Calculated properties

The etch reaction GaF3(s) + 3 Hacnac(g) → Ga(acnac)3(g) + 3 HF(g) (acnac = 4-iminopent-2-en-2-olate) of GaF3 bulk phase (R-3c) was studied in r2SCAN+rVV10, where its net reaction energy per atom removed equals 2.12 eV.
Within r2SCAN+rVV10, the etch reaction LaCl3(s) + 2 CH3OH(g) → LaCl(OCH3)2(g) + 2 HCl(g) of LaCl3 bulk phase (P63/m) is found to have a net reaction energy per atom removed of 4.53 eV.
The etch reaction BaF2(s) + HCl(g) → BaFCl(g) + HF(g) of BaF2 bulk phase (Fm-3m) was studied in RPBE//r2SCAN+rVV10 (remark: only r2SCAN+rVV10 has a lab check's verdict), where its net reaction energy per atom removed equals 2.57 eV.
Within HSE06-D3(BJ)//r2SCAN+rVV10, the reaction Ni* + 2 F* + 2 Si(CH3)3(OCH3)(g) → Ni vacancy + Ni(OCH3)2(g) + 2 SiF(CH3)3(g) at a top Ni atom (originally bonded to 5 F) on NiF2(110) facet (1.20 nm² cell) (remark: r2SCAN+rVV10 missed its lab check on which materials etch) is found to have a net reaction energy per atom removed of 4.50 eV.
Within ωB97M-V//r2SCAN+rVV10, the reaction Zr* + 4 F* + SiH4(g) → Zr vacancy + ZrHF3(g) + SiH3F(g) at a top Zr atom (originally bonded to 6 F; already out on the surface, 6.4 Å from its lattice site) on fluorinated monoclinic ZrO2(-111) surface at a F coverage of 18.0 nm⁻² (in a rebuilt form of the surface, 1.33 nm² cell) (remark: r2SCAN+rVV10 missed its lab check on which materials etch; the surface has many rebuilt forms, and lower ones may exist; the surface is metastable, as it has a lower form) is found to have a net reaction energy per atom removed of 3.54 eV.
Within rev-vdW-DF2//r2SCAN+rVV10, the reaction Cd* + 2 F* + Hacac(g) → Cd vacancy + CdF(acac)(g) + HF(g) at a top Cd atom (originally bonded to 7 F) on CdF2(111) facet (1.50 nm² cell) (remark: r2SCAN+rVV10 missed its lab check on which materials etch) is found to have a net reaction energy per atom removed of 3.55 eV.
The reaction Y* + 3 F* + 3 HNMe2(g) → Y vacancy + Y(NMe2)3(g) + 3 HF(g) at a top Y atom (originally bonded to 3 O and 3 F) on fluorinated bixbyite Y2O3(111), with 3.1 F per nm² (1.94 nm² cell) was studied in ωB97M-V//r2SCAN+rVV10 (remark: r2SCAN+rVV10 missed its lab check on which materials etch), where its net reaction energy per atom removed equals 13.44 eV.
Within RPBE//r2SCAN+rVV10, the etch reaction SnF4(s) + C2H6(g) → SnF3(C2H5)(g) + HF(g) of SnF4 bulk phase (I4/mmm) (remark: only r2SCAN+rVV10 has a lab check's verdict) is found to have a net reaction energy per atom removed of 0.57 eV.
Within RPBE//r2SCAN+rVV10, the reaction Mg* + 2 Cl* + CH3COOH(g) → Mg vacancy + MgCl(CH3COO)(g) + HCl(g) at a top Mg atom (originally bonded to 5 Cl) on MgCl2(10-14) facet (1.56 nm² cell) (remark: r2SCAN+rVV10 missed its lab check on which materials etch) is found to have a net reaction energy per atom removed of 1.81 eV.
Within RPBE//r2SCAN+rVV10, the reaction Hf* + 4 F* + 2 pyridine(g) → Hf vacancy + HfF4(py)2(g) (py = pyridine) at a top Hf atom (originally bonded to 6 F) on amorphous HfOF2 (1.39 nm² cell) (remark: not checked against measurements; one site of one small amorphous model) is found to have a net reaction energy per atom removed of -0.41 eV.
Within r2SCAN+rVV10, the etch reaction Co(s) + Hhfac(g) → Co(hfac)(g) + 0.5 H2(g) of bulk Co (P63/mmc) is found to have a net reaction energy per atom removed of 2.56 eV.
The reaction Zr* + 4 F* + 3 Htfac(g) → ZrF(tfac)3(g) + 3 HF(g) (tfac = trifluoroacetylacetonate) at the added Zr atom (originally bonded to 6 F) on β-ZrF4(100) with one added ZrF4 unit (1.54 nm² cell) was studied in ωB97M-V//r2SCAN+rVV10 (remark: r2SCAN+rVV10 missed its lab check on which materials etch), where its net reaction energy per atom removed equals 1.48 eV.
The reaction Fe* + 2 HCl(g) + NH3(g) → FeCl2(NH3)(g) + H2(g) at the added Fe atom (originally bonded to 4 Fe) on Fe(110) with an adatom (1.44 nm² cell) was studied in r2SCAN+rVV10 (remark: not checked against measurements), where its net reaction energy per atom removed equals -1.31 eV.
Within ωB97M-V//r2SCAN+rVV10, the reaction Sn* + 4 F* + 2 pyridine(g) → Sn vacancy + SnF4(py)2(g) (py = pyridine) at a top Sn atom (originally bonded to 5 O and 1 F) on fluorinated (110)-oriented rutile SnO2 with a surface fluorine concentration of 9.3 atoms nm⁻² (1.29 nm² cell) (remark: not checked against measurements; sensitive to the slab's thickness) is found to have a net reaction energy per atom removed of 3.36 eV.
The etch reaction AlF3(s) + PEt3(g) → AlF3(PEt3)(g) of bulk AlF3 (R-3c) was studied in r2SCAN+rVV10, where its net reaction energy per atom removed equals 1.64 eV.
The reaction Ca* + 2 F* + Ga(NMe2)3(g) → Ca vacancy + CaF(NMe2)(g) + GaF(NMe2)2(g) at a top Ca atom (originally bonded to 7 F) on CaF2(111) (1.52 nm² cell) was studied in rev-vdW-DF2//r2SCAN+rVV10 (remark: r2SCAN+rVV10 missed its lab check on which materials etch), where its net reaction energy per atom removed equals 6.85 eV.